Q: What does r²SCAN shifted to the HSE06 gap give for orthorhombic NaLiMgCl₄ (space group Imma)?
A: The n (E ∥ a, λ = 589 nm) is 1.64, the refractive index along the b axis at 589 nm is 1.65 and the refractive index at 589 nm for light polarized along c is 1.65.

Q: What does r²SCAN+rVV10 shifted to the HSE06 gap give for monoclinic LiCa₂LaTe₄ (space group P2/m)?
A: The n(589 nm) at 46° from the a axis is 2.86, the refractive index along the b axis at 589 nm is 2.88 and the principal index of refraction at λ = 589 nm with vibration direction 27° from c is 2.94.

Q: What does r²SCAN+rVV10 shifted to the HSE06 gap give for tetragonal cadmium indium selenide (space group I-42m)?
A: The n⊥c (λ = 589 nm) is 2.85 and the refractive index at 589 nm for light polarized along c is 2.93.

Measurements on Y2O3 (Ia-3) find a refractive index of 1.86 (at 4000 nm).
Q: What does r²SCAN shifted to the HSE06 gap give for monoclinic yttrium oxide (space group P2₁/m)?
A: The n(589 nm) at 22° from the a axis is 1.96, the principal index of refraction at λ = 589 nm with vibration direction 39° from c is 2.00 and the refractive index along the b axis at 589 nm is 2.01.

Task: estimate the r²SCAN+rVV10 shifted to the HSE06 gap result for monoclinic NaCaGeBr₅ (space group C2/c).
Answer: refractive index along the b axis at 589 nm 1.96, principal index of refraction at λ = 589 nm with vibration direction 16° from c 1.96 and n(589 nm) at 39° from the a axis 2.08

Q: What does r²SCAN shifted to the HSE06 gap give for monoclinic BaSr(SO₃)₂ (space group C2/c)?
A: The principal index of refraction at λ = 589 nm with vibration direction 29° from c is 1.68, the n(589 nm) at 47° from the a axis is 1.77 and the refractive index along the b axis at 589 nm is 1.78.

Task: estimate the r²SCAN shifted to the HSE06 gap result for orthorhombic yttrium fluorosulfide (space group Pnma).
Answer: n (E ∥ a, λ = 589 nm) 1.95, refractive index along the b axis at 589 nm 2.02 and refractive index at 589 nm for light polarized along c 2.35

Q: What does r²SCAN shifted to the HSE06 gap with spin–orbit coupling give for monoclinic Pb₂HgO₂IBr (space group Cm)?
A: The refractive index at 589 nm approximately along c* is 2.50, the refractive index along the b axis at 589 nm is 2.60 and the n(589 nm) at 7° from the a axis is 2.74.

Q: What does r²SCAN+U shifted to the HSE06 gap give for double perovskite lanthanum cobalt manganite (space group P2₁/c)?
A: The refractive index at 589 nm approximately along c* is 2.60, the refractive index along the b axis at 589 nm is 2.62 and the n(589 nm) at 5° from the a axis is 2.63.

As measured, BaCO3 (witherite, Pnma) has a refractive index of 1.6 (powder, pigment, direction-averaged).
Q: What does r²SCAN shifted to the HSE06 gap give for monoclinic barium carbonate (space group C2/m)?
A: The n (λ = 589 nm, E nearly ⊥ bc) is 1.55, the refractive index along the b axis at 589 nm is 1.69 and the principal index of refraction at λ = 589 nm with vibration direction 9° from c is 1.71.

Task: estimate the r²SCAN shifted to the HSE06 gap result for monoclinic CaNiOTe (space group P2₁/m).
Answer: refractive index along the b axis at 589 nm 3.73, n(589 nm) at 26° from the a axis 4.61 and principal index of refraction at λ = 589 nm with vibration direction 26° from c 3.69

In the lab, Mg3(PO4)2·8H2O (C2/c) shows a refractive index of 1.52 (bobierrite, at 589 nm).
Q: What does r²SCAN+rVV10 shifted to the HSE06 gap give for Mg3(PO4)2·8H2O (space group C2/c)?
A: The principal index of refraction at λ = 589 nm with vibration direction 42° from c is 1.51, the refractive index along the b axis at 589 nm is 1.54 and the n(589 nm) at 30° from the a axis is 1.55.